First-principles data

BiSb (Pnma), (001) surface by r2SCAN+D4 → workfunction 4.1 eV
Ge3S5 (C2/m) by r2SCAN+rVV10 → formation energy from the elements -0.4 eV/atom
LaSmSiO5 (P2_12_12_1) by r²SCAN (remark: 4f moments left out) → net magnetic moment μ 0.0 Bohr magnetons per atom
molybdenum(II) oxide (P-1) by r²SCAN → density 7.91 g/cm³, signed distance to the hull of all other phases (positive above) 72 meV per atom, cohesive energy per atom 5.75 eV/atom
LiMnCoSb (F-43m) by r²SCAN → average volume per atom 14 Å3/atom
InNb2O6 (C2/m) by r2SCAN+DMFT at 600 K, paramagnetic → DMFT quasiparticle mass enhancement m*/mb 1.04, Sommerfeld coefficient γ per formula unit from DMFT 9.1 mJ/(mol K²), largest DMFT instantaneous on-site magnetic moment (z component) 1.36 μB, largest long-lived local moment along one axis in paramagnetic DMFT 0.09 μB, PM-state E_gap (DMFT) 0.0 eV
Ca2VWO6 (P2_1/c) by r2SCAN+U → maximum local magnetic moment 1.51 μB, Js 0.00 T, ferromagnetic stabilization energy relative to the lowest competing magnetic order -7 meV per magnetic atom
Ag4ZnS3 (Pm) by r2SCAN+rVV10 → density 6.24 g/cm³, signed distance to the hull of all other phases (positive above) 35 meV per atom, cohesive energy per atom 3.24 eV/atom
Fe2Co3Al (Cmmm) by r²SCAN → average volume per atom 11 Å3/atom
Al5B3C6(33-1) (Cm) by r²SCAN → E_surf 1.5 J/m^2
LiSiBO4 (Pc), (110) surface by r²SCAN → E_surf 1.0 J/m^2
Fe5SiB2(114) (I4/mcm) by r²SCAN → E_surf 2.5 J/m^2
TiSn2As4 (R-3m) by r2SCAN+rVV10 → average volume per atom 22 Å3/atom
inverse spinel dimagnesium titanate (Imma) by r²SCAN → shear modulus μ 79 GPa, Young's modulus (Y) 204 GPa
CeTiGe2 (Cmcm) by r²SCAN → density 6.31 g/cm³, signed distance to the hull of all other phases (positive above) 147 meV per atom, cohesive energy per atom 4.75 eV/atom, electronic DOS g(EF) 0.66 per eV per atom
Ti2AuGa (I-4m2) by r²SCAN → density 9.17 g/cm³, signed distance to the hull of all other phases (positive above) 116 meV per atom, cohesive energy per atom 4.30 eV/atom, electronic DOS g(EF) 0.65 per eV per atom
Mn2Sc2S5 (C2/m) by r2SCAN+rVV10 → formation energy from the elements -1.7 eV/atom
Cs2(H3PO4)(SeO4) (P2_1/c) by r²SCAN → density 3.42 g/cm³, signed distance to the hull of all other phases (positive above) -2 meV per atom, cohesive energy per atom 4.08 eV/atom
SrYMgZr2N5(11-20) (R3m) by r²SCAN → E_surf 1.9 J/m^2
SrCrSnAs2 (Cmcm) by r²SCAN → density 5.34 g/cm³, signed distance to the hull of all other phases (positive above) 111 meV per atom, cohesive energy per atom 3.44 eV/atom, electronic DOS g(EF) 0.40 per eV per atom
AgBBr4 (I-4) by r²SCAN → shear modulus μ 5 GPa, Young's modulus (Y) 12 GPa
GdCu3O3 (P2/c) by r²SCAN → formation energy from the elements -1.6 eV/atom
TiTcO4 (P2/c) by a test of r2SCAN+U's magnetic order (no splitting calculated) (remark: not an altermagnet) → average altermagnetic spin splitting (HSE06) 0.000 eV
Ni2SeS (Pmma) by r2SCAN+rVV10 → net magnetic moment μ 0.0 Bohr magnetons per atom
Hf3O(21-31) (R-3c) by GGA-PBEsol → E_surf 2.2 J/m^2
Ti2Mn4NiAl3 (R-3m) by GGA-PBEsol → average volume per atom 12 Å3/atom
MnInAl2 (I4/mcm) by r²SCAN → net magnetic moment μ 0.0 Bohr magnetons per atom
MoSbO5 (R-3m) by r2SCAN+rVV10 → average volume per atom 15 Å3/atom
LuScVFe3(10-11) (R3m) by r²SCAN → E_surf 2.0 J/m^2
layered LiTiO2 by r²SCAN → shear modulus μ 80 GPa, Young's modulus (Y) 200 GPa
BaYCuFeO5(101) (P4mm) by r2SCAN+U → E_surf 1.1 J/m^2
TiIr2O6 (P4_2/mnm) by r²SCAN → average volume per atom 11 Å3/atom